Calculated properties

Zr-Nb-Co compound ZrNbCo2 (P2_1/m) by r²SCAN + spin-orbit coupling => magnetic anisotropy constant K 0.24 MJ/m³, magnetocrystalline anisotropy energy 0.046 meV per magnetic atom
La2Ir4AuSn3 (P-4m2), 197Au Mössbauer spectrum by r²SCAN => electric quadrupole splitting at the gold nucleus -0.25 mm/s, zz component of the Au electric-field-gradient tensor in its principal axis system -2.32 ×10²¹ V/m², EFG asymmetry parameter η at the Au site 0.00
AuRhF6 (gold rhodium fluoride) (R-3) by r²SCAN => zz component of the Au electric-field-gradient tensor in its principal axis system -2.08 ×10²¹ V/m², EFG asymmetry parameter η at the Au site 0.00, absolute value of the nuclear quadrupole coupling constant of gold 27.5 MHz, frequency of the uppermost Au NQR line 13.8 MHz
YB (R-3m) by r²SCAN+rVV10 => product of resistivity and electron mean free path along the least favourable axis 18.4 ×10⁻¹⁶ Ω m², transport spin polarisation -3 %
GaN/InGaN (18.75% In) (substrate: ZnO(10−10)) by HSE06 + spin-orbit coupling (remark: this method failed a lab check: barrier for holes) => VBM of GaN relative to In0.1875Ga0.8125N -0.056 eV
P42/nmc HgI2(001) on I-42d SiO2(001) by r²SCAN+rVV10 => work of separation 0.14 J/m2, minimum interfacial distance 3.26 angstrom, interface dipole barrier 0.03 eV
Ti-Zn compound TiZn5 (Immm) by r²SCAN + spin-orbit coupling => orbital magnetic moment of titanium with spins along c -0.017 μB, orbital contribution to the Ti magnetic moment with spins oriented along [1 0.31 0] -0.021 μB
VCo4Ge2 (vanadium cobalt germanide) (R-3m) by r²SCAN + spin-orbit coupling => magnetic anisotropy constant K 0.026 MJ/m³, magnetocrystalline anisotropy energy 0.0036 meV per magnetic atom